Computed values

low-density a-InGaZnO4 model with ρ = 5.24 g·cm⁻³, O atom (neighbours Zn at 1.97 Å (which has 4 O), In at 2.04 Å (5 O), In at 2.05 Å (3 O); 5.2 Å from the defect) at an O vacancy holding one H (charge 0; as H on metal; the missing O was bonded to 2 Ga and 2 Zn; nearest metals Ga at 1.7 Å, Zn at 2.5 Å, Ga at 2.9 Å, In at 3.3 Å and Zn at 3.5 Å) | LAK on r2SCAN geometries (remark: not checked against measurements; a learned potential made the glass; this form is never the stable one in HSE06) | isotropic hyperfine interaction constant of the ¹⁷O nucleus: -69.8 MHz | smallest-magnitude principal component of the oxygen-17 hyperfine interaction: -56.7 MHz | principal ¹⁷O hyperfine coupling constant of intermediate magnitude: -56.9 MHz | principal ¹⁷O hyperfine coupling constant of largest magnitude: -95.7 MHz
cleavage of iodine from surface-bound Al(CH3)ClI, with Al(CH3)Cl and I both staying adsorbed, on θ-CuAl2(001) terminated by aluminum | RPBE//rev-vdW-DF2 | Ea from the adsorbed reactant: 0.19 eV | apparent activation energy relative to the gas-phase reactant: -0.86 eV
V_N near the interface of coherently strained Al0.25Ga0.75N on GaN(0001), 6.1 Å into the Al0.25Ga0.75N from interface 1, the Ga-face (0001) of GaN against Al0.25Ga0.75N, site bonded to 1 Al + 3 Ga | DFT-HSE06 (remark: one site in one model; this method missed its lab check) | A_iso(69Ga) of the atom with the highest spin population, q = 0: 1294.4 MHz
α-cristobalite SiO2(101) surface with 4.9 single silanol groups per nm², N atom (in C6H19N3Sb; bonded to 2 C and Sb; accepting an H bond from O) of reacted Sb(NMe2)3 (turned into C6H19N3Sb (with H from the slab, on O)), at a coverage of 0.61/nm² | HSE06 ΔSCF on r2SCAN+rVV10 geometries (remark: not checked against measurements; other products may be lower; less sure, as electrons probably drifted into a level that the hole pulls down) | core-level N 1s binding-energy shift (relative to N bonded to 2 C and Sb in gaseous Sb(NMe2)3): 0.74 eV
the reaction SiH3SiH2SiH2* → SiH3SiH2* + SiH2* on Co/Si-terminated CoSi(100) | rev-vdW-DF2 (remark: not checked against measurements; an adsorbate has partly split) | ΔE_rxn (species adsorbed separately): 0.03 eV
elementary step SiHI3* → SiHI2* + I* on Si-terminated MoSi2(10-11) (hexagonal phase) | optB88-vdW//rev-vdW-DF2 (remark: the same calculation in rev-vdW-DF2 missed its lab check; the saddle is mainly another motion than the bond's breaking; further bonds break past the saddle) | Ea from the adsorbed reactant: 0.19 eV | apparent activation energy relative to the gas-phase reactant: -0.64 eV
interfacial Mn in the Ru(0001)/β-Si3N4(0001) coincidence-lattice supercell, one solute atom per 1.58 nm², with Si3N4 strained 2.6% and 2.6% to fit a 25:3 surface-cell match at 30° rotation | RPBE (remark: the same calculation in r2SCAN missed its lab check; an idealized interface, with no sites tried inside the Si3N4; includes a transfer of charge that parted faces wouldn't have) | Rice-Wang embrittlement energy per solute atom, signed negative for embrittlers and positive for cohesion enhancers, solute ending up on the Si3N4 fracture surface: 0.31 eV
amorphous phase of In-Ga-Zn-O with 3:1:1 cation stoichiometry, O atom (bonded to 2 In and 1 Ga at 1.86 to 2.07 Å), quenched, defect-free, sample ID 1 | DFT-r2SCAN (remark: such values missed their lab check; a learned potential made the glass) | ¹⁷O NMR quadrupolar coupling parameter C_Q: 3.64 MHz | EFG asymmetry parameter η: 0.81